Computed values

[revPBE] SrMnPb2 in P4/nmm: magnetization M = 0.00 Bohr magnetons per atom
[MS2] Re2Se3S, sheet, on the lattice of Ta2Se3S: magnetization M = 0.06 Bohr magnetons per atom
[TPSS] Cu2CoSiS4 in I-42m, at 5 GPa: magnetization M = 0.00 Bohr magnetons per atom
[PBEsol] La2CoCuSb4 in P-4m2, +0.75% biaxial strain in the (001) plane (remark: doubtful): magnetization M = 0.09 Bohr magnetons per atom
[RPBE] Cr2CoGa in Fm-3m: magnetization M = 1.49 Bohr magnetons per atom
[PBEsol] Cu2SnO4 in Fd-3m: magnetization M = 0.29 Bohr magnetons per atom
[LDA] YCoPb5 in P4/mmm: magnetization M = 0.07 Bohr magnetons per atom
[r²SCAN] maricite NaMnPO4 in Pnma, -1% biaxial strain in the (100) plane (remark: not the ground state): magnetization M = 0.71 Bohr magnetons per atom
[PBEsol] NiHgF3 in Pm-3m: magnetization M = 0.41 Bohr magnetons per atom
[PBE+U] Ca3V2O7 in Cmc2_1: magnetization M = 0.00 Bohr magnetons per atom
[LDA] Zr2FeBiTe2 in P-4m2: magnetization M = 0.34 Bohr magnetons per atom
[PBE] Na2MnCoAs2 in P-4m2 (remark: doubtful): magnetization M = 0.31 Bohr magnetons per atom
[r²SCAN] beta-Cu2P2O7: magnetization M = 0.18 Bohr magnetons per atom
[PBE+D3(BJ)] V2Sn2S7Se in P3m1: magnetization M = 0.18 Bohr magnetons per atom
[r²SCAN+rVV10] TiMoS2Te2 in P-6m2, -1.5% biaxial strain in the (0001) plane: magnetization M = 0.04 Bohr magnetons per atom
[LDA] Na2NiAlF7 in Imma, +3.6% shear strain between [100] and [001]: magnetization M = 0.18 Bohr magnetons per atom [lab value: unstrained Na2NiAlF7 (Imma): saturation moment per atom = 0.00755 μB (spontaneous moment, extrapolated to 0 K, magnetisation)]